formula  case  functional  remark  O 1s core-level binding energy (CLBE, from the surface's pre-adsorption vacuum level, aligned to one measured peak) [eV]  ΔBE(O 1s) vs. the substrate peak [eV]
bare monoclinic-phase ZrO₂ (1̄11) substrate  O atom (bonded to H and C, and to Zr of the surface; donating an H bond to O) of intact adsorbed MeOH, θ = 0.75 nm⁻²  HSE06 ΔSCF on r²SCAN+rVV10 geometries  its lab check passed, but had no case like this  537.79  2.61
Al₂O₃ (amorphous, 7.2 surface OH per nm²)  O atom (in C2F3O2; bonded to C, and to Al of the surface) of reacted CF3COOH (split into C2F3O2 (on Al) and H (on O)), θ = 0.90 nm⁻²  HSE06 ΔSCF on r²SCAN+rVV10 geometries  its lab check passed, but had no case like this; one small patch, and a learned potential made the glass; the surface is metastable, as it has a lower form; other products may be lower  537.90  1.91